HSE06 gives Nowotny–Juza LiMgAs a calculated min. direct gap of 2.50 eV and a calculated electronic band gap E_g with SOC included of 1.85 eV.
HSE06 gives RbCaH2F in No. 123 a calculated min. direct gap of 4.24 eV and a calculated electronic band gap E_g with SOC included of 4.24 eV.